Q: What does harmonic transition-state theory on RPBE//rev-vdW-DF2 give for the reaction MoO2Cl2* → MoOCl2* + O* on Mo(110) precovered with 6.2 O per nm² (1.12 nm² cell) (remark: the layer rearranges into a higher form than its reference, and a lower one may exist; an adsorbed state may be short-lived)?
A: The log10 of the site-normalized backward rate constant in s⁻¹ at unit coverages, 300 °C is 8.4.

Task: estimate the r2SCAN with HSE06 band edges result for C on O's site in cubic Y2O3 (space group Ia-3) (with the pure elements as reservoirs) (remark: not checked against measurements).
Answer: formation energy for EF in the middle of the band gap 8.92 eV and thermodynamically stable charge state at EF = E_VBM + Eg/2 2 e

Q: What does ωB97M-V/SMD//B3LYP-D4 give for Si(OH)3–OSiH3 + H2O (aqueous Si–O cleavage assisted by H2SO4, SiO2 cluster model) (with 3 extra water molecules treated explicitly, 1 mol L⁻¹ preassembled etchant, via an associative pathway) (remark: this method missed its lab check; in ωB97M-V/SMD it lies below a neighboring minimum, so is no barrier from that side)?
A: The Gibbs free energy of the second transition state (H transfer) relative to the separated reactants at 25 °C is 71.3 kJ mol⁻¹ and the TS3 free energy vs. free reactants (Si-O bond rupture, 25 °C) is 72.6 kJ mol⁻¹.

Task: estimate the PBEsol (partly with r2SCAN force constants) + T-matrix and Boltzmann transport result for Pt on Ga's site in wurtzite GaN (space group P63mc) (neutral, 3 unpaired electrons, 1e20 defects/cm³, averaged over directions) (remark: the same calculation in r2SCAN missed its lab check; leaves out scattering by the defect's spin or reorientation).
Answer: lattice contribution to the thermal conductivity at 200 K 117 W/(m K), lattice contribution to the thermal conductivity at 400 K 73.4 W/(m K) and lattice contribution to the thermal conductivity at 600 K 54.5 W/(m K)

Task: estimate the ωB97M-V//ωB97X-D3(BJ) result for the negative-ion formation pathway Ga(OH) + e⁻ → OH⁻ + Ga in the gas phase (remark: not checked against measurements).
Answer: minimum energy thermochemically required for the reaction at 0 K 2.95 eV

Task: estimate the transition-state theory on r2SCAN-D4//PBE0-D3(BJ) result for the gas-phase reaction TeH(hmds) → Te + SiMe3(NHSiMe3) (hmds: bis(trimethylsilyl)amido) (remark: not checked against measurements; the products need a change of spin).
Answer: decadic logarithm of k∞ in s⁻¹ at a temperature of 200 °C -1.4, decadic logarithm of k∞ in s⁻¹ at a temperature of 300 °C 1.2 and decadic logarithm of k∞ in s⁻¹ at a temperature of 400 °C 2.9

Q: What does optB88-vdW//rev-vdW-DF2 give for the CH2CHCCH2/Ir(111) adsorption system (remark: the same calculation in rev-vdW-DF2 missed its lab check)?
A: The E_f (vs. CH4(g), H2(g)) is 2.62 eV.

Q: What does scalar-relativistic Hartree-Fock give for a neutral V atom interacting with a neutral Re atom in vacuum (lowest electronic state found, head-on collision, vs. center-of-mass energy) (remark: not checked against measurements)?
A: The distance of closest approach at 300 eV is 0.842 angstrom, the distance of closest approach at 1000 eV is 0.630 angstrom and the distance of closest approach at 3000 eV is 0.4524 angstrom.

Task: estimate the PBEsol on rescaled r2SCAN geometries result for a free-standing 1.07 nm thick (0001) film of Ru (space group P63/mmc) (5 atomic layers, with 7.9 N atoms/nm² adsorbed in an ordered layer on the top face, 300 K, current along [11-20]) (remark: not checked against measurements).
Answer: ballistic conductance per unit width at E − EF = -0.2 eV 16.4 G₀/nm, ballistic conductance per unit width at E − EF = -0.1 eV 16.6 G₀/nm, ballistic conductance per unit width at E − EF = +0.1 eV 16.8 G₀/nm and ballistic conductance per unit width at E − EF = +0.2 eV 17.4 G₀/nm

Q: What does scalar-relativistic LDA give for a neutral N atom interacting with a neutral Al atom in vacuum (lowest-lying state found, measured from the free-atom dissociation limit) (remark: not checked against measurements)?
A: The energy relative to the separated atoms at R = 0.7 Å is 86.32 eV, the energy relative to the separated atoms at R = 0.8 Å is 55.14 eV, the energy relative to the separated atoms at R = 0.9 Å is 35.36 eV, the energy relative to the separated atoms at R = 1 Å is 21.39 eV, the energy relative to the separated atoms at R = 1.1 Å is 11.55 eV and the energy relative to the separated atoms at R = 1.2 Å is 5.048 eV.

Q: What does ωB97M-V/SMD//B3LYP-D4 with no outer waters give for the [In(NH3)2(OH)(H2O)3]²⁺ complex in water (distorted coordination octahedron, total spin 0)?
A: The IAO charge on In is 1.65 e, the mean charge on an ammine (NH3) ligand from intrinsic atomic orbital analysis is 0.25 e, the mean q_IAO per H₂O ligand is 0.16 e, the hydroxo ligand charge q(OH) from IAO population analysis is -0.63 e and the highest IAO charge on any H atom is 0.438 e.

Q: What does transition-state theory on HSE06-D3(BJ)//r2SCAN+rVV10 give for the reaction BuSH → SBu* + H* (by S-H scission; BuSH = butanethiol) on amorphous HfO2 surface with 6.7 F atoms per nm² (at a gas pressure of 10 Pa, in a 1.19 nm² simulation cell) (remark: r2SCAN+rVV10 missed its lab check on sticking probabilities; includes a rearrangement of the surface; one patch of a glass that a learned potential made; the slab has a lower form; with estimated vibrations)?
A: The log10 of the rate constant from the adsorbed state in s⁻¹ at 250 °C is 4.7.

Q: What does LAK on r2SCAN geometries give for a Ga atom (neighbours O at 1.84, 1.85, 1.87 and 1.87 Å; nearest metal Zn at 2.80 Å; 5.1 Å from the defect) at an O vacancy (charge +1; the missing O was bonded to 3 Ga; nearest metals Ga at 2.0 Å, Ga at 2.4 Å, Ga at 2.5 Å, Ga at 3.1 Å and Zn at 3.5 Å) in amorphous gallium-zinc oxide (5:1 Ga:Zn) (remark: not checked against measurements; a learned potential made the glass; the isotropic part lacks core polarization; this form is never the stable one in HSE06)?
A: The ⁶⁹Ga isotropic HFC constant is 99.0 MHz, the smallest-magnitude principal value of the ⁶⁹Ga hyperfine tensor is 96.0 MHz, the intermediate-magnitude principal value of the ⁶⁹Ga hyperfine tensor is 96.0 MHz and the ⁶⁹Ga HFC tensor principal value of greatest magnitude is 106 MHz.

Task: estimate the r2SCAN-D4//ωB97X-D3(BJ) result for gaseous ZnH(NEt2) (name: (diethylamido)hydridozinc) (remark: not checked against measurements; the ion is at best metastable).
Answer: EA_ad -0.24 eV and anion VDE 0.84 eV

Q: What does transition-state theory on optB88-vdW//r2SCAN+rVV10 give for the reaction Ru(C6H6)(chd) → Ru(chd)* + C6H6* (Ru(C6H6)(chd) = (benzene)(1,3-cyclohexadiene)ruthenium) at a full inhibitor layer of acetylacetone (enol) (bound by Hacac → C5H7O2* + ½ H2; 3.4 per nm²), less one molecule per cell, on clean TiN(100) (at a gas pressure of 10 Pa, in a 1.78 nm² simulation cell) (remark: not checked against measurements; from a constrained structure, not a true saddle; with estimated vibrations)?
A: The log10 kr (reverse reaction, kr in s⁻¹) at 250 °C is 6.6.

Task: estimate the a collision-limit estimate on ωB97M(2)//PBE0-D3(BJ) result for the gas-phase reaction SbH2Ph → SbH2 + Ph (remark: not checked against measurements).
Answer: log10 of an upper bound on the high-pressure rate constant in s⁻¹ at 200 °C -13.8, log10 of an upper bound on the high-pressure rate constant in s⁻¹ at 300 °C -8.4 and log10 of an upper bound on the high-pressure rate constant in s⁻¹ at 400 °C -4.5

Q: What does transition-state theory on ωB97M-V//r2SCAN+rVV10 give for the reaction OH* + FC6H4NH2 → C6H5FN* + H2O on a-SiO2 with an OH site density of 4.1 sites/nm² (at a gas pressure of 10 Pa, in a 1.45 nm² simulation cell) (remark: r2SCAN+rVV10 missed its lab check on sticking probabilities; one patch of a glass that a learned potential made; the slab has a lower form)?
A: The kB T² d ln k/dT for the reaction from the adsorbed state at 250 °C is 1.61 eV, the log10 of the rate constant from the adsorbed state in s⁻¹ at 250 °C is -2.9, the log10 kr (reverse reaction, kr in s⁻¹) at 250 °C is 2.6 and the log10 of the reaction probability at 250 °C is -11.0.

Q: What does HSE06//r2SCAN+rVV10 give for 4H-SiC(0001), with one H on each top Si atom, after adsorbing 4.1 H per nm² (0.98 nm^2 surface supercell) (remark: a rebuilt layer, which a real surface needn't reach; on the hexagonally stacked one of this polytype's two terraces; r2SCAN+rVV10 missed its lab check on level shifts)?
A: The highest occupied energy level in the top half of the slab with respect to vacuum is -6.18 eV and the E_CBM − E_vac for the slab's top half is -2.65 eV.

Task: estimate the PBE0-D3(BJ) result for the gas-phase reaction Co(CF3)(CO)4 → Co(CO)4 + CF3.
Answer: BDE_298 186.1 kJ mol⁻¹ and ΔrS(298 K, 1 bar) 201 J/(mol K)

Q: What does r2SCAN-D4//ωB97X-D3(BJ) give for gaseous SiOI2 (name: diiodooxosilicon)?
A: The adiabatic ionisation potential (AIP) is 9.63 eV.

Task: estimate the dielectric-dependent r2SCAN hybrid on r2SCAN geometries result for O interstitial at the 90° Shockley partial dislocation in Si (silicon) (space group Fd-3m) (Burgers vector 1/6⟨112⟩, line along ⟨110⟩, glide plane (111), core structure: glide set, with the double-period reconstruction, one defect per 15.4 Å of line) (remark: the same calculation in r2SCAN missed its lab check; may be wrong, to judge by measurements).
Answer: defect–dislocation interaction energy at defect charge q = 0, with attraction counted as positive 1.09 eV

Q: What does DFT (r2SCAN) give for an O atom (bonded to 3 Ga; 2.62 Å from the defect) at an O vacancy holding two H (charge 0; as two H on metals; the missing O was bonded to 3 Ga; nearest metals Ga at 1.8 Å, Ga at 1.8 Å, Ga at 2.5 Å, Ga at 3.1 Å and Ga at 3.5 Å) in Ga2O3 (amorphous) (remark: such values missed their lab check; a learned potential made the glass)?
A: The electric quadrupole coupling constant C_Q of the O-17 nucleus is 5.58 MHz and the electric-field-gradient (EFG) asymmetry η is 0.60.

Q: What does r2SCAN+rVV10 give for a C atom (in C5H13O2Si; bonded to 3 H and C) of the adsorbed product of the step N-H* + Si(nPr)(OMe)3 → N-Si(nPr)(OMe)2* + MeOH on β-Si3N4 (0001) facet functionalized with NH2 at 6.0/nm² and NH at 6.0/nm² (areal coverage of 0.67 per square nanometer) (remark: the product may have lower forms)?
A: The C-H bond distance is 1.09 angstrom, the d(C–C) is 1.52 angstrom and the height relative to the topmost heavy atom of the surface before adsorption is 3.4 angstrom.

Task: estimate the DFT (PBEsol) result for Bi9I2 (bismuth iodide) (space group P2_1/m) (r²SCAN meta-GGA geometry, axes labelled c, a, b from longest to shortest) (remark: without dispersion, so weakly bound layers or chains may lie too far apart).
Answer: average Fermi velocity 5.06 ×10⁵ m/s

Q: What does harmonic transition-state theory on optB88-vdW//rev-vdW-DF2 give for the reaction AlCpI* → Al(Cp)* + I* on Al-terminated γ-TiAl(110) (remark: the same calculation in rev-vdW-DF2 missed its lab check on barriers)?
A: The log10 k_fwd (s⁻¹) at 200 °C is 11.7, the log10 k_fwd (s⁻¹) at 300 °C is 11.8, the log10 k_fwd (s⁻¹) at 400 °C is 11.9 and the log10 of the site-normalized backward rate constant in s⁻¹ at unit coverages, 300 °C is 12.6.

Q: What does ωB97M-V/SMD//B3LYP-D4 give for the second transition state in the aqueous cleavage of the Ge-H bond of Ge(GeH3)(OH)2-H (a cluster model of germanium) by OH⁻ (3 further explicit waters, etchant at 1 mol/L, associative path; at this point: Ge-H breaks)?
A: The Ge–H(leaving group) Wiberg bond index is 0.13, the intrinsic atomic orbital partial charge on the central germanium atom is 1.29 e and the intrinsic atomic orbital (IAO) charge of the departing hydrogen is -0.49 e.

Task: estimate the harmonic transition-state theory on RPBE//rev-vdW-DF2 result for SiCH₃* → CH₃* + Si* on Ni(111).
Answer: log10 k_fwd (s⁻¹) at 200 °C -4.1, log10 k_fwd (s⁻¹) at 300 °C -1.1, log10 k_fwd (s⁻¹) at 400 °C 1.0 and log10 of the site-normalized backward rate constant in s⁻¹ at unit coverages, 300 °C 8.2

Task: estimate the PBE0-D3(BJ)//ωB97X-D3(BJ) result for the gas-phase dissociative ionization e⁻ + Si(OH)(OtBu) → Si(OtBu) + OH⁺ + 2 e⁻ (remark: not checked against measurements).
Answer: minimum energy thermochemically required for the reaction at 0 K 18.06 eV

Q: What does DFT (r2SCAN) give for an O vacancy (charge +1; the missing O was bonded to 1 In and 2 Zn; nearest metals Zn at 1.7 Å, Zn at 2.2 Å, In at 2.2 Å, Zn at 2.8 Å and In at 3.2 Å) in amorphous indium gallium zinc oxide with an atomic ratio of In:Ga:Zn = 1:1:2 (remark: not checked against measurements; a learned potential made the glass; it may ionize in a larger cell; this form is never the stable one in HSE06)?
A: The In, Ga and H hyperfine-induced ESR width (SD of the full spectrum about its centre) is 76.2 mT, the RMS field spread σB of the whole In, Ga and H EPR hyperfine pattern about its center of gravity (largest single-nucleus contribution excluded) is 25.2 mT and the fractional spin participation ratio in a supercell of approximately 160 atoms is 0.102.

Task: estimate the rev-vdW-DF2 result for the Langmuir–Hinshelwood step HCl(a) + O(a) → OH(a) + Cl(a) on the Ni-terminated (100) face of delta-phase Ni2Si (cell edges ordered b < a < c).
Answer: chlorine-hydrogen distance in the activated complex (bond being broken) 1.30 angstrom, H···O distance in the TS geometry (bond making) 2.65 angstrom, ν_imag of the transition state (magnitude, slab frozen) 53 1/cm, q_ads(TS), net Bader charge -1.32 e and zero-point energy correction to the forward activation energy -0.01 eV

Q: What does DFT (r2SCAN) give for wurtzite-type Al0.67Sc0.33N with yttrium substituted on 16.7% of the cation sites (zero stress, single Al24Sc16Y8N48 SQS, monodomain state) (remark: not checked against measurements)?
A: The elastic stiffness constant C11 is 254 GPa, the elastic stiffness constant C12 is 145 GPa, the elastic stiffness constant C13 is 127 GPa, the elastic stiffness constant C33 is 170 GPa and the elastic stiffness constant C44 is 94 GPa.

Task: estimate the DFT (r2SCAN) result for F interstitial defect in amorphous InGaZnO4 (Q = -1, fluoride ion, CN = 2, r(In–F) = 2.08/2.15 Å) (remark: a learned potential made the glass).
Answer: highest harmonic vibrational frequency of the defect atoms (host fixed) 479 1/cm and Bader charge of that F -0.79 e